- YCuZn2 (Fm-3m): rSCAN (remark: doubtful: the cell and its end members may not have kept one structure) ΔH_mix relative to YZn (Pm3̄m) and CuZn (Pm3̄m) 27.30 meV atom⁻¹